[PBEsol] tetragonal CaCu2As2 (P4/nmm), (100) surface, 4.1 Å slab: density of states within about 0.2 eV of the Fermi energy = 0.481 states/eV per atom